Calculated properties

GaGeBi$_{2}$ in Fm$\bar{3}$m; LDA; average volume per atom 24 Å³ per atom
pyrochlore Lu$_{2}$V$_{2}$O$_{7}$ in Fd$\bar{3}$m, at 6 GPa; r2SCAN; average volume per atom 11 Å³ per atom
SrAuP in I$\bar{4}$m2; AM05; average volume per atom 23 Å³ per atom
Hg$_{3}$Be$_{2}$Se$_{3}$Te$_{2}$ in R3m, at 4 GPa; r2SCAN; average volume per atom 22 Å³ per atom